Calculated properties

second transition state in the aqueous cleavage of the Si-C bond of Si(OSiH3)3-CH3 (a cluster model of a low-k organosilicate) by OH⁻ with N(CH3)4⁺, 3 further explicit waters, etchant at 1 mol/L, its parts already together, associative path; at this point: Si-C breaks and H transfer by B3LYP-D4/C-PCM → Si–C(leaving group) distance 2.609 Å, absolute value of the imaginary frequency 631 cm^-1
intermediate in the aqueous cleavage of the Si-C bond of Si(OH)3-CH2SiH3 (a cluster model of SiC or SiCO) by OH⁻, no further explicit waters, etchant at 1 mol/L, associative path; at this point: adduct by B3LYP-D4/C-PCM → Si–C(leaving group) distance 1.901 Å
first transition state in the aqueous oxidation of the Si-C bond of Si(OH)3-CH2SiH3 (a cluster model of SiC or SiCO) by H2O2 with F⁻, 3 further explicit waters, etchant at 1 mol/L, its parts already together, multistep oxidation; at this point: Si-O forms and H transfer by B3LYP-D4/C-PCM → Si–C(leaving group) distance 1.863 Å, absolute value of the imaginary frequency 106 cm^-1, internuclear distance of the nascent Si–O bond 2.080 Å, angle of the bond being formed to the leaving-group bond 84 degrees
first transition state in the aqueous cleavage of the Si-C bond of Si(OSiH3)3-CH3 (a cluster model of a low-k organosilicate) by two HF, 3 further explicit waters, etchant at 1 mol/L, its parts already together, associative path; at this point: Si-F forms and H transfer by B3LYP-D4/C-PCM → Si–C(leaving group) distance 1.854 Å, absolute value of the imaginary frequency 134 cm^-1, internuclear distance of the nascent Si–F bond 2.097 Å, angle of the bond being formed to the leaving-group bond 85 degrees
transition state of the gas-phase reaction Ru(C2H5)Cp(CO)2 + Si(OH)(OSiH3)3 → RuCp(OH)(CO)2 + Si(OSiH3)3(CH2CH3), singlet path; second reactant: a molecular model of a lone silanol; surface modeled: silica by ωB97X-D3(BJ) → distance between the Si and C atoms of the bond being made 1.93 Å, Mayer bond order (MBO) of the Si–C bond being formed 1.00
gaseous SiMeCl, name: chloro(methyl)silicon by ωB97X-D3(BJ) → Si–C distance 1.885 Å, Si–Cl distance 2.089 Å, angle between the Si–C and Si–Cl bonds 98 degrees
gaseous SiMe3(NiPr2), name: (diisopropylamino)trimethylsilane by ωB97X-D3(BJ) → Si(center)–C(ligand) distance 1.878 Å, Si–N distance 1.734 Å, smallest C–Si–C bond angle 107 degrees, ∠(C–Si–C)_max 108 degrees, minimum C-Si-N angle 109 degrees, largest carbon–silicon–nitrogen bond angle 113 degrees
transition structure for the gas-phase conversion of Al(CH3)3 and SiF(OSiH3)3 into Al(CH3)2F and Si(CH3)(OSiH3)3, singlet path; second reactant: a molecular model of a fluoride; surface modeled: silica by ωB97X-D3(BJ) → distance between the Si and C atoms of the bond being made 2.25 Å, Mayer bond order (MBO) of the Si–C bond being formed 0.53
the intermediate in the aqueous cleavage of the Si-C bond of SiF3-CH(SiH3)2 (a cluster model of SiC or SiCO) by F⁻, 3 further explicit waters, etchant at 1 mol/L, associative path; at this point: adduct by B3LYP-D4/C-PCM → Si–C(leaving group) distance 1.922 Å, length of the new Si-O bond 2.016 Å, bond angle between the newly attached and departing groups 179 degrees
fourth transition state in the aqueous cleavage of the Si-C bond of Si(OH)F2-CH3 (a cluster model of a low-k organosilicate) by HF2⁻, 3 further explicit waters, etchant at 1 mol/L, associative path; at this point: Si-C breaks and H transfer by B3LYP-D4/C-PCM → Si–C(leaving group) distance 2.158 Å, absolute value of the imaginary frequency 1509 cm^-1
second transition state in the aqueous cleavage of the Si-C bond of Si(OH)3-CH2SiH3 (a cluster model of SiC or SiCO) by F⁻ with NH4⁺, 3 further explicit waters, etchant at 1 mol/L, its parts already together, associative path; at this point: Si-C breaks and H transfer by B3LYP-D4/C-PCM → Si–C(leaving group) distance 2.795 Å, absolute value of the imaginary frequency 312 cm^-1
gaseous Si(CF3)3⁻, singlet, anion of: tris(trifluoromethyl)silicon by ωB97X-D3(BJ) → Si(center)–C(ligand) distance 1.986 Å, smallest C–Si–C bond angle 95 degrees, ∠(C–Si–C)_max 96 degrees
gaseous Si(iPr)F3 by PBE0-D3(BJ) → Si-C bond length (central atom to ligand) 1.842 Å, Si-F bond length (central atom to ligand) 1.582 Å, partial charge on the central Si from IAO population analysis 1.92 e, Bader charge of the central Si atom 3.19 e
transition state of the gas-phase ligand exchange Si(CH3)3(N(CH3)2) + SiH3N(CH3)2 → Si(CH3)2(N(CH3)2)2 + SiH3CH3, S = 0 pathway by ωB97X-D3(BJ) → distance between the Si and C atoms of the bond being made 2.43 Å, Mayer bond order (MBO) of the Si–C bond being formed 0.37
the first transition state in the aqueous cleavage of the Si-C bond of Si(OH)3-CH2SiH3 (a cluster model of SiC or SiCO) by acid hydrolysis with H3O⁺, 1 further explicit water, etchant at 1 mol/L, dissociative path; at this point: H transfer by B3LYP-D4/C-PCM → Si–C(leaving group) distance 1.920 Å, absolute value of the imaginary frequency 1262 cm^-1
gaseous Si(CH2SiMe3)Cl3⁺, doublet, cation of: trichloro(trimethylsilylmethyl)silane by ωB97X-D3(BJ) → Si(center)–C(ligand) distance 1.867 Å, shortest center-to-ligand Si-Cl distance 2.003 Å, maximum Si–Cl distance (central atom to ligand) 2.044 Å, smallest C-Si-Cl angle (at the central atom) 106 degrees, largest C-Si-Cl angle (at the central atom) 112 degrees, smallest Cl-Si-Cl angle (at the central atom) 108 degrees
gaseous SiPh(OMe), name: methoxo(phenyl)silicon by ωB97X-D3(BJ) → Si(center)–C(ligand) distance 1.879 Å, Si–O distance 1.655 Å, angle between the Si–C and Si–O bonds 99 degrees
the first transition state in the aqueous oxidation of the Si-C bond of SiF3-CH3 (a cluster model of a low-k organosilicate) by H2O2, 3 further explicit waters, etchant at 1 mol/L, multistep oxidation; at this point: Si-O forms and H transfer by B3LYP-D4/C-PCM → Si–C(leaving group) distance 1.860 Å, absolute value of the imaginary frequency 281 cm^-1, internuclear distance of the nascent Si–O bond 1.878 Å, angle of the bond being formed to the leaving-group bond 88 degrees
reactant complex (RC) for Al(CH3)3 + Si(NH2)(OSiH3)3 → Al(CH3)2(NH2) + Si(CH3)(OSiH3)3 in the gas phase, singlet; second reactant: a molecular model of an amino group on oxide; surface modeled: silicon oxynitride by ωB97X-D3(BJ) → Si–C distance (bond formed in the reaction) 3.49 Å, Si-C Mayer bond order (bond formed by the reaction) 0.05
second transition state for cleavage of the Si–C bond in the SiCN cluster model Si(NH2)3-CH2SiH3 by OH⁻ in water, 3 further explicit waters, etchant at 1 mol/L, associative path; at this point: Si-C breaks and H transfer by B3LYP-D4/C-PCM → Si–C(leaving group) distance 2.780 Å, absolute value of the imaginary frequency 224 cm^-1
transition state of the gas-phase ligand exchange Ni(CH2CHCH2)Cp + SiH2Cl2 → NiHCp + SiHCl2CH2CHCH2, S = 0 pathway by ωB97X-D3(BJ) → distance between the Si and C atoms of the bond being made 2.01 Å, Mayer bond order (MBO) of the Si–C bond being formed 0.73
transition state of the gas-phase reaction Ru(C2H5)Cp(CO)2 + cyclo[OSiH2OSiH2OSiH2OSiH2] → Ru(OSiH2OSiH2OSiH2OSiH2CH2CH3)Cp(CO)2, singlet path; second reactant: a molecular model of a siloxane ring of four Si; surface modeled: silica by ωB97X-D3(BJ) → distance between the Si and C atoms of the bond being made 1.95 Å, Mayer bond order (MBO) of the Si–C bond being formed 0.92
vapor-phase ligand metathesis of SiCl4 with Al(C2H5)3 giving SiCl3CH2CH3 and Al(C2H5)2Cl by ωB97X-D3(BJ) → length of the newly formed Si–C bond in the first product 1.84 Å, Mayer bond order (MBO) of the newly formed Si–C bond in the first product 1.13, q_Hirshfeld(Si) in product 1 0.36 e, newly formed Al–Cl bond distance in product 2 2.11 Å, Mayer bond order of the second product's new aluminum–chlorine bond 1.14, Hirshfeld charge on Al in the second product 0.56 e
the gas-phase ligand exchange SiH3N(CH3)2 + Zn(C2H5)2 → SiH3CH2CH3 + Zn(N(CH3)2)(C2H5) by ωB97X-D3(BJ) → length of the newly formed Si–C bond in the first product 1.87 Å, Mayer bond order (MBO) of the newly formed Si–C bond in the first product 1.06, q_Hirshfeld(Si) in product 1 0.30 e, newly formed Zn–N bond distance in product 2 1.82 Å, Mayer bond order of the second product's new zinc–nitrogen bond 0.98, Hirshfeld charge on Zn in the second product 0.50 e